Calculated properties

## wurtzite aluminium nitride, Ca-Ti pair (Ca_Al–Ti_Al), charge -1, spin 1/2, about Cs symmetry, nucleus: N with 3 Al at 1.86 to 1.87 Å and 1 Ti at 2.05 Å, 2.05 Å from the atom with the most spin
HSE06 hybrid DFT results
remark: the sign means little, as η is near 1
quadrupole coupling eQVzz/h of ¹⁴N: 0.37 MHz
field-gradient asymmetry η: 0.93

## BN (F-43m), Mg on B's site next to a vacancy of N, charge -1, spin 1/2, about Cs symmetry, nucleus: N with 4 B at 1.55 to 1.57 Å, 3.85 Å from the atom with the most spin, mean of 2 alike
r²SCAN on HSE06 geometries results
quadrupole coupling eQVzz/h of ¹⁴N: -0.12 MHz
net spin on the atom (in its Voronoi cell): 0.006 electrons

## wurtzite gallium(III) nitride (P63mc), As-H pair (As_N–H_i), charge 0, spin 1/2, about Cs symmetry, nucleus: N with 1 H at 1.06 Å and 3 Ga at 1.90 Å, 2.87 Å from the atom with the most spin
r²SCAN on HSE06 geometries results
remark: this charge is never the stable one
quadrupole coupling eQVzz/h of ¹⁴N: 0.85 MHz
net spin on the atom (in its Voronoi cell): 0.154 electrons

## β-trisilicon tetranitride, Ag interstitial (Ag_i), charge 0, spin 1/2, about C3h symmetry, nucleus: N with 3 Si at 1.73 to 1.74 Å, 5.23 Å from the atom with the most spin, mean of 3 alike
r²SCAN on HSE06 geometries results
quadrupole coupling eQVzz/h of ¹⁴N: -2.31 MHz
net spin on the atom (in its Voronoi cell): 0.002 electrons